crystal & space group & functional & calculated band gap [eV] \\
\hline
monoclinic TiAg₅Hg & P2₁/m & r2SCAN & 0.0 \\
trigonal ThZr₂S₆ & P31m & r2SCAN+rVV10 & 1.9 \\
Mn2VS3 & P-6m2 & r2SCAN+rVV10 & 1.0 \\
monoclinic B₂As & C2/m & HSE06 & 2.2 \\